At the r²SCAN ΔSCF on r²SCAN+rVV10 geometries level, a Si atom (in I2Si; bonded to 2 I, and to Ge of the surface) of reacted SiI4 (split into I2Si (on Ge) and 2 × I (on Ge)) on bare Ge(100), with buckled dimers (p(2×2)) (coverage 0.78 per nm²) (remark: not checked against measurements; other products may be lower) shows a Si 2p3/2 binding energy shift relative to Si bonded to 4 I in gas-phase SiI4 of -3.53 eV, an initial-state component of the Si 2p3/2 binding energy shift with respect to Si coordinated by 4 I atoms in gaseous SiI4 of -1.79 eV and a final-state component ΔE_final of the Si 2p3/2 shift from Si bonded to 4 I in SiI4 gas of -1.74 eV.
According to DFT (r2SCAN), Ga-doped antipolar orthorhombic Pbca ZrO2 with 12.5% Ga on the cation sites and 3.12% charge-compensating O vacancies on the O sites (Zr28Ga4O62 SQS supercell, one configuration, matched to the polar phase's (111) plane at 0% biaxial strain, own lowest-energy orientation) (remark: not checked against measurements) has a shortest lattice parameter of the pseudocubic cell of 5.036 angstrom, an intermediate pseudocubic lattice constant of 5.086 angstrom and a max(a_pc, b_pc, c_pc) of 5.255 angstrom.
According to PBEsol ΔSCF on r²SCAN geometries, an O atom (bonded to 1 H at 0.98 Å, 1 Ti at 2.18 Å and 2 Zr at 2.32 to 2.50 Å; bonded to the added H; 2.0 Å into the amorphous ZrO2 from the electrode's outer plane) at interstitial H (2.0 Å into the amorphous ZrO2 from the electrode's outer plane) in a stack of amorphous ZrO2 between TiN(001) electrodes with 5.2 more O per nm² (remark: atoms' shifts narrowly missed their lab check; one small model of the interface) has an E_B(O 1s, with defect) − E_B(O 1s, same atom without defect) of 1.67 eV, a ΔE_B^initial(O 1s) vs. the same atom without the defect of 0.69 eV and a final-state (screening) contribution to the O 1s binding energy shift relative to the same atom in the defect-free structure of 0.98 eV.
At the r²SCAN+rVV10 level, the etch step (*O)SiF3 + HF(g) + HF(g) → *OH + HF(g) + SiF4(g) (HF breaking the last Si-O back bond, with a second HF as the proton's relay; once the site has reacted with 2 HF) on α-cristobalite SiO2(101) with 4.9 × 10¹⁴ NH2 cm⁻² (simulation box with 1.63 nm² in-plane area) (remark: the surface is metastable, as it has a lower form) shows a final-state length of the newly formed O–H bond of 0.96 angstrom.
According to r²SCAN ΔSCF, an In atom (with a share of the trapped electrons; neighbours O at 2.16, 2.19, 2.26 and 2.38 Å; nearest metal In at 3.12 Å; 3.23 Å from the defect) at interstitial H (charge -1; as a hydroxyl; nearest metals Ga at 2.5 Å, In at 2.6 Å, Zn at 2.6 Å, Zn at 3.0 Å and In at 3.1 Å) in amorphous mixed oxide of indium, gallium and zinc in the atomic proportions 3:2:1 (remark: not checked against measurements; a learned potential made the glass; it may ionize in a larger cell; metals trap two of the electrons, and in HSE06 such forms are almost never as stable as charge +1; includes a lasting rearrangement of the glass; without the cell's charged background, about 0.2 eV higher per unit of positive charge) has an In 3d core-level binding energy shift relative to the In average in the defect-free film of -0.44 eV.
According to hybrid DFT (HSE06), a F atom occupying an O lattice site next to an Al atom occupying a Si lattice site in sinoite (disilicon dinitride oxide) (q = -1, S = 1/2, approximately C1 symmetry) (remark: this charge is never the stable one) has a net spin magnetization summed over all Al sites of 0.12 electrons, a net spin magnetization summed over all F sites of 0.15 electrons, a net spin magnetization summed over all N sites of 0.21 electrons, a net spin magnetization summed over all O sites of 0.03 electrons and a net spin magnetization summed over all Si sites of 0.48 electrons.
At the HSE06 on r²SCAN geometries level, an O atom (bonded to 3 In at 2.02 to 2.14 Å) in amorphous In-Ga oxide (In:Ga = 2:1) (defect-free, quenched sample 6) (remark: such values missed their lab check; a learned potential made the glass) shows an oxygen-17 quadrupolar coupling C_Q of 6.10 MHz.
At the DFT (r2SCAN) level, the H interstitial next to the H interstitial in zinc-blende boron nitride (charge 0, C3v symmetry, local vibrational mode: the highest of 3, mainly a stretch of N-H) shows a change in harmonic vibrational wavenumber upon substituting deuterium for both hydrogen atoms in the defect of -1047.3 1/cm, a harmonic isotopic frequency ratio ω_H/ω_D (D substituted at both H sites of the defect) of 1.378 and a harmonic ¹⁴N → ¹⁵N isotope shift for an N atom 0.99 Å from the defect H atom of -6.1 1/cm.
According to LAK with a full core hole on r²SCAN geometries, an O atom (neighbours Zn at 1.96 Å (which has 4 O), Zn at 2.09 Å (4 O), In at 2.19 Å (6 O), In at 2.21 Å (6 O)) in a-In-Zn-O (cation ratio In:Zn = 1:2) (pristine, quenched model 3, 1 eV broadening, energies calibrated against the measured ZnO peak) (remark: not checked against measurements; a learned potential made the glass) has an O K-edge XANES peak height (absolute cross section, peak 1 of 2) of 1.19 Mb and an O K-edge XANES peak height (absolute cross section, 2nd of 2 peaks) of 0.62 Mb.
At the rev-vdW-DF2 level, the band of the bend of SiH bonded to two Ge and Si (4 modes per cell) at the reacting site before the step H* + H* → H2(g) (at the two atoms of one dimer (Si-H and Si-H)) on otherwise clean Si0.25Ge0.75(001)-2×1 (2.5 nm² cell) (remark: not checked against measurements) shows an out-of-plane IR intensity per cell of 0.5 km/mol.
At the DD-PBE0 on HSE06 geometries level, the Co interstitial next to In on a lattice site in silicon (charge 0, spin 1, about C3v symmetry, nucleus: In with 4 Si at 2.47 to 2.59 Å and 1 Co at 2.57 Å, part of the defect, 2.57 Å from the atom with the most spin) (remark: the isotropic part lacks core polarization) shows a ¹¹⁵In isotropic hyperfine constant of -16.4 MHz and an anisotropic ¹¹⁵In hyperfine interaction constant b (A∥ = a + 2b) of -13.1 MHz.
According to DFT (r2SCAN), Ni_Al at the CSL interface between NiAl(110) and wurtzite AlN(000-1) with N termination of the AlN (Al-site antisite 0.9 Å from the interface, one per 0.93 nm², 8:11 cell match, 12.4° rotation, AlN strain 3.7% and -2.7%) (remark: not checked against measurements; an idealized interface, with no sites tried inside the AlN) has a ΔE_seg from a substitutional site in bulk NiAl (negative = attractive) of -0.15 eV.
At the DFT (r2SCAN) level, the H interstitial next to a vacant La site in hexagonal lanthanum oxide (-2 charge state, slightly distorted from Cs to C1 symmetry) shows a length of the defect's H-O bond of 0.967 angstrom and a net μ_spin of 0 μ_B.
At the r²SCAN+rVV10 level, one Ne atom in glassy TiSi2O6 (lowest-energy interstitial site of one cell, centre 2.91 Å from the nearest pristine host atom, shortest contact with the host Ne···O 3.11 Å) (remark: not checked against measurements; a learned potential made the glass; bonds of the glass change; counted from a lower form of the glass) shows a solution energy E_sol (gas-phase reference, negative = bound) of -0.18 eV and a vibrational zero-point contribution to the solution energy E_sol of 0.01 eV.
At the hybrid DFT (HSE06) level, a vacant O site next to a Zn antisite on the Ga site in IGZO (#10) (Ga and Zn ordered in rows, charge 0, spin 1/2, on the O site with 2 Ga and 2 Zn at a mean 1.99 Å, about Cs symmetry, nucleus: O with 2 Ga at 1.87 to 1.95 Å and 2 Zn at 2.05 to 2.21 Å, 2.21 Å from the atom with the most spin, mean of 2 alike) (remark: this charge is never the stable one) shows a ¹⁷O A-tensor eigenvalue of smallest magnitude of -51.8 MHz, a principal component of A(¹⁷O) with the second-largest magnitude of -52.2 MHz, a principal component of A(¹⁷O) with the largest absolute value of -68.0 MHz and a core-polarisation term of the isotropic ¹⁷O HFCC of 3.16 MHz.
At the rev-vdW-DF2 level, Rh(acac)(cod) adsorbed on Rh(111) precovered with 5.1 O per nm² (1.57 nm² cell, acac: acetylacetonate, cod: 1,5-cyclooctadiene) (remark: this method missed its lab check on clean surfaces) shows an adsorbate binding energy (negative = attractive) of -1.88 eV and a ΔΔE_ads vs. clean surface (positive = weaker binding) of 0.81 eV.
According to rev-vdW-DF2, cyclo[C(CH)CCHCHCH] adsorbed on Si-terminated PtSi(011) (axes b < a < c) precovered with 15.8 Si per nm² (slab area 1.58 × 10⁻¹⁴ cm² per cell) (remark: the surface itself rearranges; the search may have missed a lower arrangement of the layer) has a shortest C–Si bond length between adsorbate and surface of 1.82 angstrom and a longest intra-adsorbate C-C bond length of 1.50 angstrom.
According to DFT (r2SCAN), O at the Σ5 (310)[001] symmetric tilt grain boundary in fcc Au (substituting on the most compressed Au site, one solute atom per 0.54 nm²) (remark: this method missed its lab check; may depend strongly on the coverage; the solute relaxes over 1 Å off that site) has a solute segregation energy, referenced to an interstitial site in bulk Au (negative values favour segregation) of -0.24 eV.
At the DFT (r2SCAN) level, Ir interstitial in a-GeSe (defect charge +1, energetically preferred site of each cell, arithmetic mean over cells) (remark: a learned potential made the glass) shows a Bader partial charge of iridium of -0.41 e and a N↑ − N↓ of 0.0 μ_B.
At the HSE06 on r²SCAN geometries level, an O atom (bonded to 4 Zn; 2.61 Å from the defect) at interstitial H (charge -1; as H on metal; nearest metals Zn at 1.6 Å, Zn at 1.8 Å, Zn at 3.1 Å, Zn at 3.2 Å and Ga at 3.3 Å) in a-Ga-Zn-O (cation ratio Ga:Zn = 1:5) (remark: such values missed their lab check; a learned potential made the glass; usually not the lowest form at this charge) shows an oxygen-17 quadrupolar coupling C_Q of -2.03 MHz.
At the DFT (r2SCAN) level, layered hexagonal Zn0.67Mg0.33O with Zr donors on 2.08% of the cation sublattice and compensating metal-site vacancies on 2.08% of it, flat layers imposed (fully relaxed, single Zn30Mg16ZrO48 SQS) (remark: not checked against measurements) shows an energy difference from the wurtzite phase, E − E_wurtzite of 28.3 meV per formula unit.
At the r²SCAN+rVV10 level, a single Pt adatom at a close-packed step of Al(100) (remark: this method missed its lab check on metal adatoms) shows an atomic adsorption energy at the ascending step edge, relative to the free atom (negative if bound) of -7.601 eV.
At the rev-vdW-DF2 level, Ru(Me-amd)2(CO)2 adsorbed on Ru(0001) precovered with 15.7 Zn per nm² (1.59 nm² cell, Me-amd: N,N'-dimethylacetamidinate) (remark: this method missed its lab check on clean surfaces) shows an adsorbate binding energy (negative = attractive) of -0.59 eV.
According to DD-r²SCAN, a Bi atom occupying an Y lattice site in cubic yttrium oxide (Y site, CN = 6 (O), d_avg = 2.28 Å, M = 1 μB (q = -1), 0 μB (q = -2), metastable at q = -2) (remark: one charge is never the lowest (negative U); the host also self-traps holes; such values missed their lab check) has a spectral width of the emission at T = 0 K (h⁺ capture, initial q = -2) of 0.43 eV.
According to DFT (r2SCAN), V on Si's site near the interface of nitrided SiO2 on the polar faces of 4H-SiC (3.1 Å inside 4H-SiC at interface 1 with nitrided SiO2 (Si face, (0001))) (remark: one site in one model; shallow levels aren't counted) has a thermodynamically stable charge state with E_F at the 4H-SiC valence band maximum of 1 e and a thermodynamically stable charge state with the Fermi level at the 4H-SiC CBM of -1 e.
At the DD-PBE0 on HSE06 geometries level, a vacant O site next to a Ge atom occupying a Zr lattice site in monoclinic zirconia (charge +1, spin 1/2, on the O site with 3 Zr at a mean 2.09 Å, about C1 symmetry, nucleus: O with 3 Zr at 2.10 to 2.20 Å, 2.45 Å from the atom with the most spin) (remark: this charge is never the stable one; the sign means little, as η is near 1) shows a ¹⁷O quadrupole coupling constant of 0.27 MHz.
At the DFT (r2SCAN) level, B on Si's site next to a vacancy of N in β-Si3N4 (P63/m) (on the N site with 3 Si neighbours at a mean 1.73 Å, net spin 0 μB at charge +2 and 1 μB at charge +1) (remark: one charge is never the lowest (negative U); the carrier changes its orbital on the way; from an extrapolated curve; such barriers missed their lab check, and real ones can be far lower) shows a ΔE_b for electron capture, q = +2 (classical, from potential energy curves along the configuration coordinate) of 0.57 eV.
According to DFT (r2SCAN), Sb-site-doped GaSb (F-43m) with 5.5×10²⁰ Se atoms per cm³ (3.12% of that sublattice) (periodic impurity array (q = 0), undoped r2SCAN+rVV10 latt. params., w/o SOC) (remark: not checked against measurements) has a doping-induced energy shift of the bottom level of the split CB edge manifold of -0.321 eV, an unfolding weight of the lowest-energy CBM sublevel of 53 %, an energy shift on doping of the second-lowest component of the split conduction band minimum of 0.082 eV and a spectral weight of the second-lowest CBM-derived level of 42 %.
At the rev-vdW-DF2 level, adsorbed atomic H on Si-terminated, (112)-oriented tetragonal WSi2 predosed with Br to a coverage of 6.4 × 10¹⁴ atoms/cm² (slab area 1.24 × 10⁻¹⁴ cm² per cell) (remark: the surface itself rearranges; the layer rearranges into a lower form than its reference; the layer has a lower arrangement that the search missed) shows a Bader net charge Q_ads of -0.29 e, a ΔΦ (after minus before adsorption) of 0.00 eV and a largest harmonic frequency of the adsorbed species of 1846 1/cm.
According to r²SCAN on HSE06 geometries, Hf on Al's site next to Ti on Al's site in wurtzite AlN (P63mc) (charge -1, spin 3/2, about C1 symmetry, nucleus: Al with 4 N at 1.82 to 1.91 Å, 3.18 Å from the atom with the most spin) (remark: the ground state is unsure) has an e²qQ/h of ²⁷Al of -4.32 MHz and an atomic spin population (Voronoi partitioning) of 0.013 electrons.
At the r²SCAN+rVV10 with HSE06 band edges level, the B interstitial in Al2 As1 Sb1 (#115) (ordered alloy) (remark: a lower state may be missing; spin-orbit coupling matters here, and is left out) shows a charge-state transition level (1+/0) referenced to the VBM of 0.44 eV, a charge-state transition level (1+/0) under the CBM of 0.89 eV, a charge-state transition level (0/1-) referenced to the VBM of 1.18 eV and a charge-state transition level (0/1-) under the CBM of 0.16 eV.
According to r²SCAN+rVV10, a surface Zn atom (bonded to 2 F and O, and to Cl of the adsorbate; 0.1 Å below the adsorbate-free surface's top heavy atom; one of 2 alike) beside reacted SiHCl3 (split into Cl2HSi (on O) and Cl (on Zn)) on fluorinated ZnO(10-10) surface of wurtzite, 11.9 F per nm² (adsorption density 0.75 nm⁻²) (remark: the surface is metastable, as it has a lower form; other products may be lower) has a shortest Zn-F bond distance of 1.90 angstrom, a longest Zn–F bond of 1.92 angstrom, a zinc–oxygen bond length of 1.98 angstrom and a Zn–Cl(ads) bond length of 2.28 angstrom.